When the Mo6ZnSi (210) surface (Pm-3, #200) is calculated with r²SCAN, the surface energy is 2.96 J/m^2.
When the (100) facet of ZrV2O7 (zirconium vanadate) (Pa-3, #205) is calculated with r²SCAN+U, the surface energy is 0.52 J/m^2.
When the Sc5Se2 (100) surface (C2/c, #15) is calculated with r²SCAN, the surface energy is 1.07 J/m^2.
When the V2PtC (10-12) surface (P63/mmc, #194) is calculated with r²SCAN, the surface energy is 2.45 J/m^2.
When the (11-21) surface of Mn3N (P6322) (another cut) is calculated with r²SCAN, the surface energy is 1.59 J/m^2.
When the BaGd2NiO5 (013) surface (Immm, #71) is calculated with r²SCAN+U, the surface energy is 1.02 J/m^2.
When the Ti6PtGa (221) surface (Pm-3, #200) is calculated with r²SCAN, the surface energy is 2.13 J/m^2.
We ran r²SCAN+U on the rhombohedral perovskite LaCuO3 (10-14) surface and found that its surface energy is 1.19 J/m^2.
We ran r²SCAN on the (001) surface of orthorhombic NiGe (Pnma) (no spin) and found that its surface energy is 1.46 J/m^2.
When the Sc6FeAs2 (10-10) surface (P-62m, #189) is calculated with r²SCAN, the surface energy is 0.98 J/m^2.
We ran r²SCAN on the (100) surface of Mn2Pt5Ga (Cmmm) and found that its surface energy is 1.93 J/m^2.
We ran r²SCAN on the BaGa2SiS6 (110) surface (P1, #1) and found that its surface energy is 0.46 J/m^2.
When the ScCdIn2 (101) surface (P4/mmm, #123) is calculated with r²SCAN+rVV10, the surface energy is 1.22 J/m^2.
When the Ti3Nb2Mo (102) surface (P21/m, #11) is calculated with r²SCAN, the surface energy is 2.25 J/m^2.
When the (121) surface of YMnAl (Imma) is calculated with r²SCAN, the surface energy is 1.35 J/m^2.
We ran r²SCAN on the (301) surface of SrO2 (Immm) and found that its surface energy is 0.52 J/m^2.
We ran r²SCAN+rVV10 on the Ge3Te4 (10-17) surface (R-3m, #166) and found that its surface energy is 0.31 J/m^2.
We ran r²SCAN on the Ti2Si (001) surface (I4/mcm, #140) and found that its surface energy is 2.41 J/m^2.
When the CuAl2-type iron distannide (112) surface is calculated with r²SCAN, the surface energy is 0.82 J/m^2.
When the (012) surface of Hf3V2Ga6 (Pmmn) is calculated with r²SCAN, the surface energy is 1.86 J/m^2.
When the SrY2Te4 (011) surface (P2/m, #10) is calculated with r²SCAN+rVV10, the surface energy is 0.58 J/m^2.
When the tetragonal Sr2ZnMoO6 (101) surface is calculated with r²SCAN, the surface energy is 1.02 J/m^2.
When the (011) surface of Fe7Al12 (P-1) is calculated with PBEsol, the surface energy is 2.07 J/m^2.
We ran r²SCAN on the CaCo2GeN (110) surface (Cmcm, #63) and found that its surface energy is 1.51 J/m^2.
When the Zr5Sb4 (11-22) surface (P63/mcm, #193) is calculated with r²SCAN, the surface energy is 0.91 J/m^2.
We ran r²SCAN on the Ca5(BO3)3F (11-1) surface (Cm, #8) and found that its surface energy is 0.92 J/m^2.
When the (112) surface of DyAg2Al2 (P4/nmm) is calculated with r²SCAN, the surface energy is 1.16 J/m^2.
We ran r²SCAN on the Fe8Co2Ga (11-1) surface (C2/m, #12) and found that its surface energy is 2.53 J/m^2.
We ran r²SCAN on the SrAl2Sb2O7 (10-11) surface (R32, #155) and found that its surface energy is 0.93 J/m^2.
When the (101) facet of CaWO4 (calcium tungsten oxide) (I41/a, #88) is calculated with r²SCAN, the surface energy is 0.70 J/m^2.
We ran r²SCAN+rVV10 on the CsSb5Te8 (20-1) surface (C2/m, #12) and found that its surface energy is 0.21 J/m^2.
When the (107) facet of TaAs (tantalum arsenide) (I41md, #109) is calculated with r²SCAN, the surface energy is 2.15 J/m^2.